Computed values

We ran r²SCAN on vanadium incorporated on the Ga sublattice in gallium(III) arsenide (1 in every 16 substituted) and found that its lattice constant a is 5.674 Å, its mean dopant–neighbour distance over the 4 closest atoms is 2.464 Å and its volumetric strain based on volume per atom is 0.265 %.
When a neutral Hf-on-Sc antisite in ScHfN2 (R-3m) (28-atom cell, from the pure elements) is calculated with PET-MAD-S 1.6 (machine-learned potential), the E_form is 0.77 eV.
We ran PBEsol on cubic BeMgC (F4̄3m) and found that its hole effective mass (harmonic mean over directions) is 0.412 m_0 and its alloy formation enthalpy from the Fm3̄m parent compounds Mg₂C and Be₂C is 246.3 meV per atom.
When tetragonal ScGdGe (I4/mmm) is calculated with MS0, the electronic DOS in a window of about ±0.2 eV centered on the Fermi energy is 0.452 states/eV per atom, the near-EF spin polarization is 56.47 % and the largest on-site spin moment is 7.119 Bohr magnetons.